Compound, System, Method, Remark, Result
gas-phase abstraction Ni(tmeda)Cl2 + CH3 → Ni(tmeda)Cl + CH3Cl, tmeda: tetramethylethylenediamine, r2SCAN-D4//ωB97X-D3(BJ), the same calculation in ωB97M-V missed its lab check on activation energies; spin-contaminated; a far lower saddle may exist, activation enthalpy at 298 K relative to the separated reactants on the doublet surface 58.1 kJ/mol
gas-phase reaction ZnH(NHtBu) → ZnH(NH2) + Me2C=CH2, -, PBE0-D3(BJ), not checked against measurements, "single-step enthalpy barrier at 298 K 261.7 kJ/mol; entropy change from reactants to transition state at 298 K and 1 bar, one step 0 J/(mol K)"
gas-phase reaction CH3CH2SH + cyclo[NHSiH2NHSiH2] → CH3CH2SSiH2NHSiH2NH2, second reactant: a molecular model of a silazane ring of two Si; surface modeled: silicon nitride, PW6B95-D3(BJ)//ωB97X-D3(BJ), not checked against measurements; a structure keeps a stray imaginary mode, enthalpy barrier at 298 K with respect to the free reactants on the singlet potential energy surface 84.7 kJ/mol
gas-phase reaction SiCl(CH3)3 + Si(OOH)(OSiH3)3 → Si(CH3)3(OOSi(OSiH3)3) + HCl, second reactant: a molecular model of a hydroperoxide; surface modeled: silica, PBE0-D3(BJ)//ωB97X-D3(BJ), not checked against measurements, enthalpy barrier at 298 K with respect to the free reactants on the singlet potential energy surface 96.4 kJ/mol
gas-phase reaction ScBr3 + H2O → ScBr2(OH) + HBr, -, PBE0-D3(BJ), not checked against measurements; the saddle lies below the separated products; the reactants first form a complex; the barrier from the reactants' complex may be much higher, "ΔH‡ (298 K), one step, relative to separated reactants -19.6 kJ/mol; S(TS) − ΣS(separated reactants) at 298 K and 1 bar, one step -123 J/(mol K)"
the gas-phase reaction ZnCl(NiPr2) → ZnCl(NHiPr) + propene, -, CCSD(T)//PBE0-D3(BJ), not checked against measurements, single-step enthalpy barrier at 298 K 265.2 kJ/mol
the gas-phase reaction WO2Cl2 + NH3 → WO2Cl(NH2) + HCl, -, CCSD(T)//PBE0-D3(BJ), not checked against measurements; the barrier from the reactants' complex may be much higher, "ΔH‡ (298 K), one step, relative to separated reactants 63.5 kJ/mol"
the gas-phase reaction MoOBr4 + H2 → Mo(O)HBr3 + HBr, -, CCSD(T)//PBE0-D3(BJ), not checked against measurements, "ΔH‡ (298 K), one step, relative to separated reactants 111.3 kJ/mol"